Crystal; Space group; System; Method; Remark; Work function [eV]; experiment
TiNbO4; I-4m2; (100) surface, 7.8 Å film; DFT (PBEsol); -; 3.85; -
NiTeSe; P3m1; (11-20) surface, 9.3 Å film; DFT (r2SCAN); -; 4.87; -
tetragonal Hg2In; #139; (100) surface, t_film = 3.7 Å; DFT (PBEsol); -; 4.00; -
CoPt2Ni3; -; slab model of the (100) surface, ~13 Å thick, indexed on the ordered crystal's axes, outermost Pt replaced by Ru; PBE+rVV10L; -; 5.13; -
hcp Cd; #194; (0001) surface, t_film = 15.9 Å; DFT (LDA); doubtful: the k-mesh, or the interpolation on it, may be too coarse; 4.14; Cd (A3, P63/mmc): work function 4.1 eV
FeSi-type RuSi; #198; (001) surface, t_film = 7.0 Å; DFT (PBEsol); -; 4.79; -
orthorhombic Fe3Co2; #69; (010) surface, t_film = 3.9 Å; DFT (r2SCAN); -; 4.85; -
orthorhombic Ti2PtPdSi2; #31; (100) surface, t_film = 5.7 Å; DFT (PBE); -; 4.48; -
orthorhombic FeTe2; -; (010) surface, t_film = 9.2 Å; DFT (PBEsol); -; 4.76; -
GeSb2SeTe3; -; Sn substituting for Sb (next to 6 Te) in a sheet, 25% Sn; DFT (LDA); doubtful; 4.84; -
La2Sn; P63/mmc; (10-10) surface, 19.7 Å film; optB88-vdW; -; 2.87; -
L12 NbRu3; Pm-3m; (111) surface, 11.2 Å film; DFT (PBEsol); -; 4.77; -
Ni2ZnGa; -; slab model of the (110) surface, thickness ≈ 8 Å, Si substituted for the outermost Ga; DFT (LDA); -; 4.75; -
orthorhombic HfTiSi4; #22; (110) surface, t_film = 8.5 Å; DFT (PBE); -; 4.09; -
SbAs; -; slab model of the (11-20) surface, thickness ≈ 10 Å, Bi substituted for the outermost Sb; DFT (PBE); -; 4.23; -
Ti2SiGe; Pmn21; (100) surface, 5.5 Å film; DFT (PBEsol); -; 4.11; -
δ-AuSn; -; (10-10) surface, t_film = 15.0 Å; DFT (PBEsol); -; 4.25; -
monoclinic ZrNb; #11; (001) surface, t_film = 17.0 Å; DFT (PBEsol); -; 3.44; -
TaAl3; -; slab model of the (100) surface, ca. 8 Å thick; DFT (PBEsol); -; 4.18; -
CsRb; Pm-3m; (110) surface, 8.1 Å film; DFT (PBE); -; 2.11; -
CoNiGe2; Pmn21; (010) surface, 10.7 Å film; RPBE; -; 4.51; -
monoclinic AgCu2Al3; #5; (100) surface, t_film = 4.5 Å; DFT (r2SCAN); -; 4.53; -
tetragonal Hf2Ga; #140; (101) surface, t_film = 6.2 Å; DFT (PBE); -; 3.78; -
orthorhombic TaW6; #69; (010) surface, t_film = 9.0 Å; DFT (PBEsol); -; 4.89; -
tetragonal Sc2CN; #123; (110) surface, t_film = 9.2 Å; DFT (r2SCAN); -; 4.20; -
PtAl; -; slab model of the (110) surface, thickness ≈ 13 Å, Ge substituted for the outermost Al; PBE+rVV10L; -; 4.58; -
hexagonal HfMoN2; #187; (11-20) surface, t_film = 5.9 Å; DFT (r2SCAN); -; 4.02; -
TaAsCl; R3m; sheet, 3 layers; DFT (LDA); doubtful; 5.24; -
orthorhombic FeSb2; #58; (001) surface, t_film = 6.2 Å; DFT (PBEsol); doubtful; 4.34; -
Co; Fm-3m; (001) surface, 19.0 Å film; DFT (PBEsol); -; 4.80; Co (fcc, Fm-3m): work function 5 eV
orthorhombic BaSi; #63; (100) surface, t_film = 12.3 Å; BLYP; -; 1.39; -
rhombohedral TiPS3; #148; atomically thin sheet, 2L; optB86b-vdW; -; 4.38; -